First-principles data

Task: estimate the HSE06 + SOC result for holes in LaSiO3F in P-62c.
Answer: Seebeck coefficient at 600 K (doping 1e+18 per cm³) 765 μV/K, Seebeck coefficient at 600 K (doping 1e+19 per cm³) 566 μV/K, Seebeck coefficient at 600 K (doping 1e+20 per cm³) 369 μV/K and Seebeck coefficient at 600 K (doping 1e+21 per cm³) 175 μV/K

Task: estimate the r2SCAN + SOC result for n-type conduction in BiAgP₂S₆ in P1̄ (remark: The undoped crystal's own electrons and holes change the coefficient by 10 μV/K or more up to 10¹⁸ per cm³ at 900 K, and the second set's often at heavier doping and lower temperature too. Those values hang on the gap, and on giving electrons and holes the same relaxation time. r2SCAN usually makes a gap too narrow. HSE06 gives these bands a gap of 1.56 eV).
Answer: Seebeck coefficient at 600 K (doping 1e+18 per cm³) -531 μV/K, Seebeck coefficient at 600 K (doping 1e+19 per cm³) -335 μV/K, Seebeck coefficient at 600 K (doping 1e+20 per cm³) -158 μV/K and Seebeck coefficient at 600 K (doping 1e+21 per cm³) -38 μV/K

Task: estimate the r2SCAN + SOC result for hole carriers in lutetium tritelluride (LuTe₃) in Cmcm (remark: The undoped crystal's own electrons and holes change the coefficient by 10 μV/K or more up to 10²⁰ per cm³ at 300 K, up to 10²¹ at 600 K and up to 10²¹ at 900 K, and the second set's often at heavier doping and lower temperature too. Those values, of which some even have their sign reversed, hang on the overlap, and on giving electrons and holes the same relaxation time. r2SCAN can close a real gap).
Answer: Seebeck coefficient at 600 K (doping 1e+18 per cm³) -7 μV/K, Seebeck coefficient at 600 K (doping 1e+19 per cm³) -7 μV/K, Seebeck coefficient at 600 K (doping 1e+20 per cm³) -7 μV/K and Seebeck coefficient at 600 K (doping 1e+21 per cm³) -9 μV/K

Task: estimate the r2SCAN + SOC result for electrons in LaCuSnSe3 in P21/m (remark: The undoped crystal's own electrons and holes change the coefficient by 10 μV/K or more up to 10¹⁸ per cm³ at 900 K, and the second set's often at heavier doping and lower temperature too. Those values hang on the gap, and on giving electrons and holes the same relaxation time. r2SCAN usually makes a gap too narrow).
Answer: Seebeck coefficient at 600 K (doping 1e+18 per cm³) -586 μV/K, Seebeck coefficient at 600 K (doping 1e+19 per cm³) -388 μV/K, Seebeck coefficient at 600 K (doping 1e+20 per cm³) -200 μV/K and Seebeck coefficient at 600 K (doping 1e+21 per cm³) -60 μV/K

Q: What does r2SCAN + SOC give for holes in MgHg2S3 in Cmc21 (remark: The undoped crystal's own electrons and holes change the coefficient by 10 μV/K or more up to 10¹⁸ per cm³ at 900 K, and the second set's often at heavier doping and lower temperature too. Those values hang on the gap, and on giving electrons and holes the same relaxation time. r2SCAN usually makes a gap too narrow. HSE06 gives these bands a gap of 1.74 eV)?
A: The Seebeck coefficient at 600 K (doping 1e+18 per cm³) is 684 μV/K, the Seebeck coefficient at 600 K (doping 1e+19 per cm³) is 487 μV/K, the Seebeck coefficient at 600 K (doping 1e+20 per cm³) is 294 μV/K and the Seebeck coefficient at 600 K (doping 1e+21 per cm³) is 128 μV/K.

Q: What does r2SCAN + SOC give for electrons in Hf2Pt2AlSb in I-42d (remark: The undoped crystal's own electrons and holes change the coefficient by 10 μV/K or more up to 10¹⁸ per cm³ at 900 K, and the second set's often at heavier doping and lower temperature too. Those values hang on the gap, and on giving electrons and holes the same relaxation time. HSE06 gives these bands a gap of 1.24 eV)?
A: The Seebeck coefficient at 600 K (doping 1e+18 per cm³) is -642 μV/K, the Seebeck coefficient at 600 K (doping 1e+19 per cm³) is -445 μV/K, the Seebeck coefficient at 600 K (doping 1e+20 per cm³) is -260 μV/K and the Seebeck coefficient at 600 K (doping 1e+21 per cm³) is -106 μV/K.

Q: What does r2SCAN + SOC give for hole carriers in Ag₂SiTe₃ in Cmc2₁ (remark: The undoped crystal's own electrons and holes change the coefficient by 10 μV/K or more up to 10¹⁹ per cm³ at 900 K, and the second set's often at heavier doping and lower temperature too. Those values hang on the gap, and on giving electrons and holes the same relaxation time. r2SCAN usually makes a gap too narrow. HSE06 gives these bands a gap of 1.12 eV)?
A: The Seebeck coefficient at 600 K (doping 1e+18 per cm³) is 592 μV/K, the Seebeck coefficient at 600 K (doping 1e+19 per cm³) is 399 μV/K, the Seebeck coefficient at 600 K (doping 1e+20 per cm³) is 220 μV/K and the Seebeck coefficient at 600 K (doping 1e+21 per cm³) is 76 μV/K.

Q: What does HSE06 + SOC give for hole carriers in K₃B₁₂H₁₂Br in R3̄m?
A: The Seebeck coefficient at 600 K (doping 1e+18 per cm³) is 772 μV/K, the Seebeck coefficient at 600 K (doping 1e+19 per cm³) is 573 μV/K, the Seebeck coefficient at 600 K (doping 1e+20 per cm³) is 375 μV/K and the Seebeck coefficient at 600 K (doping 1e+21 per cm³) is 175 μV/K.

Q: What does HSE06 + SOC give for n-type conduction in Ti₃Zn₂O₈ in C2/m?
A: The Seebeck coefficient at 600 K (doping 1e+18 per cm³) is -663 μV/K, the Seebeck coefficient at 600 K (doping 1e+19 per cm³) is -465 μV/K, the Seebeck coefficient at 600 K (doping 1e+20 per cm³) is -273 μV/K and the Seebeck coefficient at 600 K (doping 1e+21 per cm³) is -116 μV/K.

Q: What does r2SCAN + SOC give for hole carriers in HgMg₄S₅ in R3m?
A: The Seebeck coefficient at 600 K (doping 1e+18 per cm³) is 626 μV/K, the Seebeck coefficient at 600 K (doping 1e+19 per cm³) is 427 μV/K, the Seebeck coefficient at 600 K (doping 1e+20 per cm³) is 229 μV/K and the Seebeck coefficient at 600 K (doping 1e+21 per cm³) is 50 μV/K.

Task: estimate the HSE06 + SOC result for n-type conduction in silver fluorosulfate (AgSO₃F) in P2₁.
Answer: Seebeck coefficient at 600 K (doping 1e+18 per cm³) -503 μV/K, Seebeck coefficient at 600 K (doping 1e+19 per cm³) -307 μV/K and Seebeck coefficient at 600 K (doping 1e+20 per cm³) -130 μV/K

Q: What does r2SCAN + SOC give for holes in Pb2CdO2Cl2 in C2/m?
A: The Seebeck coefficient at 600 K (doping 1e+18 per cm³) is 661 μV/K, the Seebeck coefficient at 600 K (doping 1e+19 per cm³) is 464 μV/K, the Seebeck coefficient at 600 K (doping 1e+20 per cm³) is 273 μV/K and the Seebeck coefficient at 600 K (doping 1e+21 per cm³) is 122 μV/K.